Computed values

Task: estimate the ωB97M-V//r2SCAN+rVV10 result for the reaction Al* + 3 F* + Zn(C2H5)2(g) → Al vacancy + AlF2(C2H5)(g) + ZnF(C2H5)(g) at a top Al atom (originally bonded to 2 O and 2 F) on amorphous Al2O3 with 7.2 F per nm² (1.11 nm² cell) (remark: r2SCAN+rVV10 missed its lab check on which materials etch; one patch of a glass that a learned potential made; the surface is metastable, as it has a lower form).
Answer: overall reaction energy per atom removed 3.69 eV

Task: estimate the ωB97M-V//r2SCAN+rVV10 result for the reaction Hf* + 4 Cl* + 3 HCOOH(g) → Hf vacancy + HfCl(HCOO)3(g) + 3 HCl(g) at a top Hf atom (originally bonded to 4 O and 3 Cl) on Cl-covered monoclinic HfO2(-111), 9.2 Cl atoms/nm² (cell area 1.31 nm²) (remark: r2SCAN+rVV10 missed its lab check on which materials etch; includes the strain of a crowded layer; may include a rearrangement of the surface).
Answer: overall reaction energy per atom removed 1.54 eV

Task: estimate the RPBE//r2SCAN+rVV10 result for the reaction Co* + 2 Cl* + 2 HCOOH(g) → Co vacancy + Co(HCOO)2(g) + 2 HCl(g) at a top Co atom (originally bonded to 5 Cl) on CoCl2 (10-14) surface (cell area 1.49 nm²) (remark: r2SCAN+rVV10 missed its lab check on which materials etch; its electronic state is in doubt).
Answer: overall reaction energy per atom removed 1.60 eV

Task: estimate the r2SCAN+rVV10 result for the reaction Mg* + 2 Cl* + 2 CF3COOH(g) → Mg vacancy + Mg(CF3COO)2(g) + 2 HCl(g) at a top Mg atom (originally bonded to 5 Cl) on MgCl2 (10-14) surface (cell area 1.56 nm²) (remark: this method missed its lab check on which materials etch).
Answer: overall reaction energy per atom removed 2.86 eV

Task: estimate the RPBE//r2SCAN+rVV10 result for the etch reaction TiO2(s) + 4 CF3COOH(g) → Ti(CF3COO)4(g) + 2 H2O(g) of periodic bulk crystal of TiO2 (P42/mnm) (remark: only r2SCAN+rVV10 has a lab check's verdict).
Answer: overall reaction energy per atom removed 0.65 eV

Q: What does HSE06-D3(BJ)//r2SCAN+rVV10 give for the reaction Hf* + 4 F* + 2 Al(CH3)3(g) → HfF2(CH3)2(g) + 2 AlF(CH3)2(g) at the added Hf atom (originally bonded to 6 F) on HfF4(100) with one added HfF4 unit (1.52 nm² cell) (remark: r2SCAN+rVV10 missed its lab check on which materials etch)?
A: The overall reaction energy per atom removed is 2.06 eV.

Task: estimate the RPBE//r2SCAN+rVV10 result for the etch reaction LaF3(s) + 2 HNMe2(g) → LaF(NMe2)2(g) + 2 HF(g) of periodic bulk crystal of LaF3 (P-3c1) (remark: only r2SCAN+rVV10 has a lab check's verdict).
Answer: overall reaction energy per atom removed 5.51 eV

Task: estimate the r2SCAN+rVV10 result for the reaction Al* + 3 F* + 3 HI(g) → Al vacancy + AlI3(g) + 3 HF(g) at a top Al atom (originally bonded to 4 F and 2 O) on a-AlOF (rebuilt surface geometry, in-plane cell area 1.39 nm²) (remark: this method missed its lab check on which materials etch; one site of one small amorphous model).
Answer: overall reaction energy per atom removed 6.54 eV

Task: estimate the RPBE//r2SCAN+rVV10 result for the reaction Al* + 3 F* + CO(g) → Al vacancy + AlF3(CO)(g) at a top Al atom (originally bonded to 5 F) on surface site with coordination number 5 on α-AlF3(01-12) (cell area 1.92 nm²) (remark: not checked against measurements).
Answer: overall reaction energy per atom removed 2.73 eV

Task: estimate the rev-vdW-DF2//r2SCAN+rVV10 result for the reaction Zr* + 4 F* + 3 Zn(C2H5)2(g) → ZrF(C2H5)3(g) + 3 ZnF(C2H5)(g) at the added Zr atom (originally bonded to 6 F) on β-ZrF4(100) with one added ZrF4 unit (1.54 nm² cell) (remark: r2SCAN+rVV10 missed its lab check on which materials etch).
Answer: overall reaction energy per atom removed 4.99 eV

Q: What does r2SCAN+rVV10 give for the reaction In* + 3 F* + 3 H(Me2amd)(g) → In vacancy + In(Me2amd)3(g) + 3 HF(g) (Me2amd = N,N'-dimethylacetamidinate) at a top In atom (originally bonded to 3 O and 3 F) on fluorinated bixbyite In2O3(111) with 3.4 F/nm² (cell area 1.78 nm²) (remark: this method missed its lab check on which materials etch)?
A: The overall reaction energy per atom removed is 6.04 eV.

Task: estimate the rev-vdW-DF2//r2SCAN+rVV10 result for the reaction Hf* + 4 F* + 2 Sn(acac)2(g) → Hf vacancy + HfF2(acac)2(g) + 2 SnF(acac)(g) at a top Hf atom (originally bonded to 6 F) on a-HfF4 (cell area 1.39 nm²) (remark: r2SCAN+rVV10 missed its lab check on which materials etch; one site of one small amorphous model).
Answer: overall reaction energy per atom removed 1.35 eV

Task: estimate the RPBE//r2SCAN+rVV10 result for the etch reaction ZnCl2(s) + Hacac(g) → ZnCl(acac)(g) + HCl(g) of bulk ZnCl2 (Pna21) (remark: only r2SCAN+rVV10 has a lab check's verdict).
Answer: overall reaction energy per atom removed 0.75 eV

Task: estimate the ωB97M-V//r2SCAN+rVV10 result for the reaction Ga* + 3 F* + HI(g) → Ga vacancy + GaF2I(g) + HF(g) at a top Ga atom (originally bonded to 5 F) on GaF3(01-12) surface at its five-coordinated site (cell area 2.01 nm²) (remark: r2SCAN+rVV10 missed its lab check on which materials etch).
Answer: overall reaction energy per atom removed 3.90 eV

Q: What does rev-vdW-DF2//r2SCAN+rVV10 give for the reaction La* + 3 HCl(g) + PEt3(g) → La vacancy holding 3 H + LaCl3(PEt3)(g) at a top La atom (originally bonded to 6 O) on bare hexagonal La2O3(0001) (1.20 nm² cell) (remark: not checked against measurements)?
A: The overall reaction energy per atom removed is -2.14 eV.

Task: estimate the RPBE//r2SCAN+rVV10 result for the reaction Mg* + 2 F* + CH4(g) → Mg vacancy + MgF(CH3)(g) + HF(g) at a top Mg atom (originally bonded to 5 F) on MgF2 (110) surface (cell area 1.58 nm²) (remark: r2SCAN+rVV10 missed its lab check on which materials etch).
Answer: overall reaction energy per atom removed 6.30 eV